Hf₂Nb₂CN₃ (Pmmm) | PET-OMAD-S (machine-learned potential) | K0: 266 GPa